Simulation summary

ZnTe (F-43m), extrinsic Frank partial, Burgers vector b = 1/3⟨111⟩, dislocation line ∥ ⟨110⟩, stacking fault plane (111), most stable core found, periodic dipole array, core–core distance 22 Å
functional: r²SCAN
remark: not checked against measurements
minimum bond angle at the Zn core: 75 degrees
upper limit of the bond-angle range at the Zn core: 151 degrees
lower bound of the signed atomic volume change (Voronoi, vs. bulk) at the zinc core: -9.9 %
max[(V_Voronoi − V_bulk)/V_bulk] over atoms at the Zn core: 7.8 %

ZnO (P63mc), 90° basal-plane Shockley partial, Burgers vector 1/3⟨1-100⟩, line along ⟨11-20⟩, glide plane (0001), core structure: glide set, unreconstructed, dipole array with cores 15 Å apart
functional: r²SCAN
remark: not checked against measurements; the cell has little or no gap, so it may not be converged
minimum bond angle at the Zn core: 92 degrees
upper limit of the bond-angle range at the Zn core: 119 degrees

AlP (F-43m), 60° perfect dislocation, Burgers vector 1/2⟨110⟩, line along ⟨110⟩, glide plane (111), core structure: glide set, with a 5/7 ring and a single period, dipole array with cores 19 Å apart
functional: r²SCAN
remark: not checked against measurements
minimum bond angle at the P core: 82 degrees
upper limit of the bond-angle range at the P core: 134 degrees
lower bound of the signed atomic volume change (Voronoi, vs. bulk) at the phosphorus core: -7.9 %
max[(V_Voronoi − V_bulk)/V_bulk] over atoms at the P core: 9.1 %

InAs (F-43m), 90° Shockley partial, Burgers vector 1/6⟨112⟩, line along ⟨110⟩, glide plane (111), core structure: glide set, with the double-period reconstruction, dipole array with cores 21 Å apart
functional: r²SCAN
remark: not checked against measurements
minimum bond angle at the As core: 93 degrees
upper limit of the bond-angle range at the As core: 132 degrees
lower bound of the signed atomic volume change (Voronoi, vs. bulk) at the arsenic core: -5.5 %
max[(V_Voronoi − V_bulk)/V_bulk] over atoms at the As core: 5.9 %

AlAs (F-43m), extrinsic Frank partial, Burgers vector b = 1/3⟨111⟩, dislocation line ∥ ⟨110⟩, stacking fault plane (111), most stable core found, periodic dipole array, core–core distance 19 Å
functional: r²SCAN
remark: not checked against measurements; the cell has little or no gap, so it may not be converged
minimum bond angle at the Al core: 83 degrees
upper limit of the bond-angle range at the Al core: 137 degrees

AlSb (F-43m), Shockley partial with its Burgers vector at 30° to the dislocation line, Burgers vector 1/6⟨112⟩, line along ⟨110⟩, glide plane (111), core structure: glide set, with its core atoms paired along the line, dipole array with cores 21 Å apart
functional: r²SCAN
remark: not checked against measurements
minimum bond angle at the Sb core: 92 degrees
upper limit of the bond-angle range at the Sb core: 124 degrees
lower bound of the signed atomic volume change (Voronoi, vs. bulk) at the antimony core: -4.6 %
max[(V_Voronoi − V_bulk)/V_bulk] over atoms at the Sb core: 8.3 %

SiC (F-43m), extrinsic Frank partial, Burgers vector b = 1/3⟨111⟩, dislocation line ∥ ⟨110⟩, stacking fault plane (111), most stable core found, periodic dipole array, core–core distance 15 Å
functional: r²SCAN
remark: not checked against measurements; the cell has little or no gap, so it may not be converged
minimum bond angle at the Si core: 85 degrees
upper limit of the bond-angle range at the Si core: 136 degrees

Ge (Fd-3m), Frank partial at the edge of a vacancy-type faulted loop, Burgers vector b = 1/3⟨111⟩, dislocation line ∥ ⟨110⟩, stacking fault plane (111), most stable core found, periodic dipole array, core–core distance 16 Å
functional: r²SCAN
remark: not checked against measurements; the cell has little or no gap, so it may not be converged
min. core bond angle: 75 degrees
θ_max at the core: 156 degrees

BN (F-43m), Shockley partial with its Burgers vector at 30° to the dislocation line, 1/6⟨112⟩(111) slip system, line along ⟨110⟩, most stable core structure found, dipole array with a core–core distance of 12 Å
functional: r²SCAN
remark: not checked against measurements; the cell has little or no gap, so it may not be converged
minimum bond angle at the B core: 94 degrees
upper limit of the bond-angle range at the B core: 125 degrees

GaP (F-43m), Shockley partial with its Burgers vector at 30° to the dislocation line, Burgers vector 1/6⟨112⟩, line along ⟨110⟩, glide plane (111), core structure: glide set, with its core atoms paired along the line, dipole array with cores 19 Å apart
functional: r²SCAN
remark: not checked against measurements
minimum bond angle at the P core: 90 degrees
upper limit of the bond-angle range at the P core: 126 degrees
lower bound of the signed atomic volume change (Voronoi, vs. bulk) at the phosphorus core: -5.2 %
max[(V_Voronoi − V_bulk)/V_bulk] over atoms at the P core: 9.5 %

CdTe (F-43m), undissociated screw dislocation, Burgers vector 1/2⟨110⟩, line along ⟨110⟩, core structure: shuffle set, in the middle of a six-membered ring, dipole array with cores 23 Å apart
functional: r²SCAN
remark: not checked against measurements
min. core bond angle: 89 degrees
θ_max at the core: 134 degrees
lowest Voronoi volume change per atom with respect to the bulk, dislocation core: -2.9 %
maximum Voronoi volumetric strain of an atom in the core, relative to bulk: 0.7 %

ZnSe (F-43m), 90° Shockley partial, Burgers vector 1/6⟨112⟩, line along ⟨110⟩, glide plane (111), lowest core structure found, dipole array with cores 19 Å apart
functional: r²SCAN
remark: not checked against measurements
minimum bond angle at the Zn core: 90 degrees
upper limit of the bond-angle range at the Zn core: 123 degrees
lower bound of the signed atomic volume change (Voronoi, vs. bulk) at the zinc core: -4.1 %
max[(V_Voronoi − V_bulk)/V_bulk] over atoms at the Zn core: 13.9 %

GaAs (F-43m), Frank partial at the edge of a vacancy-type faulted loop, Burgers vector b = 1/3⟨111⟩, dislocation line ∥ ⟨110⟩, stacking fault plane (111), most stable core found, periodic dipole array, core–core distance 18 Å
functional: r²SCAN
remark: not checked against measurements
minimum bond angle at the Ga core: 75 degrees
upper limit of the bond-angle range at the Ga core: 157 degrees
lower bound of the signed atomic volume change (Voronoi, vs. bulk) at the gallium core: -7.1 %
max[(V_Voronoi − V_bulk)/V_bulk] over atoms at the Ga core: 14.7 %

C (Fd-3m), Frank partial at the edge of a vacancy-type faulted loop, Burgers vector 1/3⟨111⟩, line along ⟨110⟩, fault plane (111), core structure: 5/7 ring, with every atom fourfold, dipole array with cores 11 Å apart
functional: r²SCAN
remark: not checked against measurements
min. core bond angle: 93 degrees
θ_max at the core: 130 degrees
lowest Voronoi volume change per atom with respect to the bulk, dislocation core: -13.4 %
maximum Voronoi volumetric strain of an atom in the core, relative to bulk: 16.4 %

AlN (P63mc), 30° basal-plane Shockley partial, Burgers vector 1/3⟨1-100⟩, line along ⟨11-20⟩, glide plane (0001), core structure: shuffle set, without the glide set's core column, dipole array with cores 14 Å apart
functional: r²SCAN
remark: not checked against measurements
minimum bond angle at the N core: 97 degrees
upper limit of the bond-angle range at the N core: 124 degrees
lower bound of the signed atomic volume change (Voronoi, vs. bulk) at the nitrogen core: -2.5 %
max[(V_Voronoi − V_bulk)/V_bulk] over atoms at the N core: 38.5 %

InN (P63mc), sessile 1/6⟨20-23⟩ partial bounding an I1 basal stacking fault, b = 1/6⟨2-203⟩, line direction ⟨11-20⟩, stacking fault on (0001), lowest-energy core structure found, dislocation dipole array with core separation 15 Å
functional: r²SCAN
remark: not checked against measurements; the cell has little or no gap, so it may not be converged
minimum bond angle at the N core: 93 degrees
upper limit of the bond-angle range at the N core: 133 degrees

GaSb (F-43m), extrinsic Frank partial, Burgers vector b = 1/3⟨111⟩, dislocation line ∥ ⟨110⟩, stacking fault plane (111), most stable core found, periodic dipole array, core–core distance 22 Å
functional: r²SCAN
remark: not checked against measurements; the cell has little or no gap, so it may not be converged
minimum bond angle at the Sb core: 71 degrees
upper limit of the bond-angle range at the Sb core: 146 degrees